First-principles data

CdAl2SeS3 (space group No. 62) was studied in HSE06+D3, where its magnetization M equals 0.00 μB/atom.
SrPdAs(10-12) surface (space group No. 194) was studied in DFT-r2SCAN (remark: on (10−12), next to Pd), where its r²SCAN barrier height ΔE‡ for dissociating adsorbed H2 equals 0.06 eV and its energy of the H2 dissociation transition state with the r2SCAN functional equals -0.12 eV.
Within DFT-r2SCAN, Pt4In3Ga (space group No. 11) is found to have a density of 12.84 g/cm³, an E_hull (compound itself excluded from the hull) of 4 meV per atom, a cohesive energy of 4.75 eV per atom and a DOS at EF of 0.30 per eV per atom.
PdTeS(01-11) surface (space group No. 156) was studied in r2SCAN+rVV10, where its surface formation energy equals 0.57 J/m².
Pb2ZnSi2O7 (space group No. 136) was studied in r2SCAN, of the electrons alone, at long wavelengths, where its birefringence Δn equals 0.040 and its refr. index equals 1.944.
Within DFT-r2SCAN, Nd2BI3Br6 (space group No. 193) (remark: 4f moments left out) is found to have a magnetization M of 0.00 μB/atom.
K15In7Ir8O30 (space group C2/m) was studied in DFT-HSE06, where its calculated Eg (direct) equals 2.74 eV and its calculated band-gap energy (incl. SOC) equals 2.58 eV.
Be2Si2C3 (space group No. 119) was studied in r2SCAN, without spin-orbit coupling, over all directions, where its conduction-band effective mass equals 0.32 mₑ.
Within DFT-r2SCAN, PaSiSe (space group No. 62) is found to have a shear modulus of elasticity of 54 GPa and an elastic modulus (E) of 137 GPa.
Within DFT-r2SCAN, Rb3Y6Ni4Bi5Se2 (space group No. 160) is found to have a formation energy per atom of -0.94 eV per atom.
Sr3AlN3 (space group P21/c) was studied in r2SCAN+rVV10, where its incompressibility equals 89 GPa.
Within DFT-r2SCAN, SrSc8Mg23 (space group No. 123) is found to have a magnetization M of 0.00 μB/atom.
Li4Ca2MgSi2N6 (space group No. 12) was studied in DFT-r2SCAN, where its magnetization M equals 0.00 μB/atom.
The (100) surface of YZrRe2Os2 (space group Cmc21) was studied in DFT-r2SCAN, where its work function φ equals 4.02 eV.
Within DFT-r2SCAN, Mg2VB5(130) surface (space group No. 63) is found to have a surface formation energy of 1.97 J/m².
The (0001) surface of Ba3NiO4 (space group R-3c) was studied in DFT-r2SCAN (remark: on (0001), next to Ba and O), where its dissociative adsorption barrier of gas-phase H2 (r2SCAN) equals 0.11 eV, its r²SCAN barrier height ΔE‡ for dissociating adsorbed H2 equals 0.21 eV, its energy of the H2 dissociation transition state with the r2SCAN functional equals 0.11 eV and its EFS(H2 dissociation, adjacent fragments, r²SCAN) equals -0.12 eV.